Ag2SrSi2 in I4/mmm, #139 (monocrystalline with (110) top facet, current flow along [1-11], zero surface specularity) was studied in r²SCAN + a Boltzmann size-effect model (remark: not checked against measurements; its bulk resistivity comes from a calculation that missed its lab check), where its line resistivity at 295 K (5 nm CD, aspect ratio 1) equals 32.8 micro-ohm cm, its line resistivity at 295 K (10 nm CD, aspect ratio 1) equals 20.8 micro-ohm cm and its line resistivity at 295 K (20 nm CD, aspect ratio 1) equals 14.6 micro-ohm cm. Within r²SCAN-D4//ωB97X-D3(BJ), gaseous C3F8 (name: octafluoropropane) (remark: not checked against measurements; the ion is at best metastable) is found to have an EA_ad (anion greatly elongated) of 0.11 eV and a negative-ion vertical detachment energy (ion considerably stretched) of 2.96 eV.